Computed values

RhW (Pmma), +2.4% biaxial strain in the (010) plane by r2SCAN+SOC => volume 15.2 Å³/atom
Pt3Cd (Pm-3m) by DFT-PBEsol => volume 15.8 Å³/atom
RuRh2Zn (I-4m2) by DFT-PBEsol => volume 13.4 Å³/atom
Al2Lu3Y3O2 (Fmmm) by OFR2 => volume 19.8 Å³/atom